Calculated properties

| crystal | system | method | remark | principal ²⁹Si hyperfine value (smallest in size) [MHz] | principal ²⁹Si hyperfine value (middle in size) [MHz] | principal ²⁹Si hyperfine value (largest in size) [MHz] |
|---|---|---|---|---|---|---|
| c-Si | substitutional tellurium dopant, charge +1, spin 1/2, about Td symmetry, nucleus: Si with 4 Si at 2.36 Å, 4.26 Å from the atom with the most spin, mean of 12 alike | hybrid DFT (HSE06) | probably depends on the cell's size; sensitive to the k-mesh; rough, as it's sensitive to the k-mesh; the isotropic part lacks core polarization | -5.24 | -5.38 | -5.52 |